{"compound": "ordered Al₀.₂₅In₀.₇₅Sb₀.₇₅As₀.₂₅", "space_group": "R3m", "method": "MACE-MPA-0 (machine-learned potential)", "formation enthalpy [eV atom⁻¹]": -0.16}
{"compound": "ordered Ge₀.₃₇₅Si₀.₆₂₅", "space_group": "Pm", "system": "As atom occupying a Si lattice site (As_{Si}) (site 1 of 5), substitution level 1/20", "method": "PBEsol", "calculated largest energy gap near the Fermi level [eV]": 0.426, "calculated energy gap between occupied and unoccupied states [eV]": 0.000}
{"compound": "InGaTeSe", "space_group": "Ima2", "method": "PBEsol", "volume per atom [Å^3/atom]": 26.6}
{"compound": "Mg1 O6 Zn5 (100)", "space_group": "C2", "system": "film thickness 14.5 Å", "method": "PBEsol", "surface energy γ [J/m²]": 1.06}